Calculated properties

Crystal, System, Theory, Remark, Result
bare anatase TiO2(101), "F atom (in ClF2; bonded to Cl; F-Cl 1.73 Å) of reacted ClF3 (split into ClF2 (on O) and F (on Ti)), coverage 0.86 per nm²", PBEsol ΔSCF on r²SCAN+rVV10 geometries, not checked against measurements; other products may be lower, "core-level F 1s binding-energy shift relative to F bonded to Cl in gaseous ClF3, a mean over 3 such atoms -3.31 eV"
clean m-HfO2(-111), "F atom (in F4W; bonded to W, and to Hf of the surface; F-W 2.25 Å, F-surface Hf 2.06 Å) of the adsorbed product of the step WF5* → WF4* + F* (earlier: WF6 dissociates at its bond to F), 0.76 nm⁻² coverage", HSE06 ΔSCF on r²SCAN+rVV10 geometries, not checked against measurements; the product may have lower forms, ΔBE(F 1s) vs. F bonded to W in WF6(g) -3.42 eV
hydroxylated (-111) surface of monoclinic ZrO2 with 4.5 bridging OH groups per nm², "F atom (bonded to Xe, and to Zr of the surface) of intact adsorbed XeF2, 0.75 nm⁻² coverage", PBEsol ΔSCF on r²SCAN+rVV10 geometries, "not checked against measurements; at best metastable, as a reacted form is lower; less sure, as electrons probably drifted into a level that the hole pulls down", ΔBE(F 1s) vs. F bonded to Xe in XeF2(g) -1.53 eV
"Si(100)-(2×1):H,NH2 with one of each on every dimer and all NH2 along the same edge of the row", "F atom (bonded to Cl; accepting an H bond from N; one of 3 alike) of intact adsorbed ClF3, 0.85 nm⁻² coverage", HSE06 ΔSCF on r²SCAN+rVV10 geometries, "not checked against measurements; at best metastable, as a reacted form is lower; less sure, as electrons probably drifted into a level that the hole pulls down", "core-level F 1s binding-energy shift relative to F bonded to Cl in gaseous ClF3, a mean over 3 such atoms -5.00 eV"
uncovered (0001) face of ruthenium, "F atom (bonded to Ta; F-Ta 1.87 Å) of intact adsorbed TaF5, 0.99 nm⁻² coverage", PBEsol ΔSCF on r²SCAN+rVV10 geometries, not checked against measurements, "ΔEB(F 1s) + Φ(adsorbate-free surface), relative to the average over 5 F bonded to Ta in gaseous TaF5 -3.56 eV"
"bare CoSi2(111), ending in a Si-Co-Si trilayer", "F atom (bonded to Mo, and to Si of the surface; one of 3 alike) of intact adsorbed MoF6, coverage 0.91 per nm²", r²SCAN ΔSCF on r²SCAN+rVV10 geometries, "not checked against measurements; partly dissociated, with a bond stretched by over 18%; at best metastable, as a reacted form is lower", "F 1s binding energy shift relative to F bonded to Mo in gas-phase MoF6 (work function of the adsorbate-free surface added) -2.16 eV; F 1s BE shift, initial-state part (adsorbate-free surface WF added, reference: F bonded to Mo in gas-phase MoF6) -0.08 eV; F 1s BE shift due to final-state effects, referenced to F bound to Mo in MoF6 vapor (WF of the adsorbate-free surface added to the BE) -2.08 eV"
α-cristobalite SiO2(101) surface with 4.9 Si-CH3 groups per nm², "F atom (bonded to Si of the surface) of reacted ClF3 (split into ClF (with no bond to the surface), CH3F (with CH3 from the slab, with no bond to the surface) and F (on Si)), 0.61 nm⁻² coverage", HSE06 ΔSCF on r²SCAN+rVV10 geometries, not checked against measurements; other products may be lower, "core-level F 1s binding-energy shift relative to F bonded to Cl in gaseous ClF3, a mean over 3 such atoms -1.36 eV"
AlN(0001) with 75% NH2 and 25% NH3 on the top-layer Al sites, "F atom (in C4HF5; bonded to C; F-C 1.39 Å; one of 3 alike) of reacted hexafluorobutadiene (split into C4HF5 (with H from the slab, on N) and F (with no bond to the surface)), 1.00 nm⁻² coverage", r²SCAN ΔSCF on r²SCAN+rVV10 geometries, not checked against measurements; the slab has an unscreened polarization field; other products may be lower, "core-level F 1s binding-energy shift relative to F bonded to C in gaseous C4F6, a mean over 6 such atoms -4.25 eV; F 1s CLS, initial-state component, relative to F bonded to C in C4F6(g), 6-atom mean -2.79 eV; core-hole screening (final-state) term of the F 1s shift relative to F bonded to C in gaseous C4F6, a 6-atom average -1.46 eV"
α-aluminum(III) oxide, "F_O–Y_Al center, charge -1, atom: F with 1 Al at 1.72 Å and 1 Y at 2.14 Å, part of the defect", HSE06 ΔSCF on r²SCAN geometries, "such values missed their lab check, which had only other elements", F 1s BE shift referenced to the fluorine-on-oxygen defect with charge +1 -3.62 eV
uncovered (110) face of molybdenum, "F atom (bonded to C, and to Mo of the surface) of intact adsorbed CH3F, 0.89 nm⁻² coverage", PBEsol ΔSCF on r²SCAN+rVV10 geometries, not checked against measurements, F 1s binding energy shift relative to F bonded to C in gas-phase CH3F (work function of the adsorbate-free surface added) -1.43 eV
clean GaAs(110) slab, "F atom (bonded to Ga of the surface; F-surface Ga 1.76 Å) of reacted NF3 (split into FN (on As and Ga) and 2 × F (on Ga)), 0.74 nm⁻² coverage", r²SCAN ΔSCF on r²SCAN+rVV10 geometries, not checked against measurements; other products may be lower, ΔBE(F 1s) vs. F bonded to N in NF3(g) -6.32 eV; initial-state component of the F 1s binding energy shift with respect to F bound to N in gaseous NF3 -3.74 eV; final-state relaxation contribution to the F 1s chemical shift from fluorine bonded to nitrogen in the free NF3 molecule -2.58 eV
"(0001)-oriented wurtzite-phase ZnO, surface-hydroxylated to 5.6 bridging OH groups/nm²", "F atom (in ClF2; bonded to Cl; accepting an H bond from O) of reacted ClF3 (split into ClF2 (on O and Zn) and F (on Zn)), 0.92 nm⁻² coverage", PBEsol ΔSCF on r²SCAN+rVV10 geometries, "not checked against measurements; the slab has an unscreened polarization field; other products may be lower; less sure, as electrons probably drifted into a level that the hole pulls down", "core-level F 1s binding-energy shift relative to F bonded to Cl in gaseous ClF3, a mean over 3 such atoms -5.15 eV"